Simulation summary

With r²SCAN, we obtain for interstitial H in amorphous In-Ga oxide (In:Ga = 3:1) (charge +1, as a hydroxyl whose O is bonded to In at 2.13 Å, Ga at 2.20 Å, In at 2.25 Å, with the next O 1.92 Å from H) (remark: a learned potential made the glass; this method's wavenumbers just missed their lab check) a ν_O-H (harmonic) of 3553 cm⁻¹, a d_O-H of 0.974 angstrom and a net charge on H by Bader partitioning of 0.58 e. With PBE0-D3(BJ), we obtain for gaseous PtF2 (remark: spin-orbit coupling is treated only roughly) a R(Pt-F), central atom-ligand of 1.821 angstrom, a q(Pt) of the central atom, IAO of 0.96 e and a QTAIM atomic charge q(Pt) at the central atom of 1.06 e.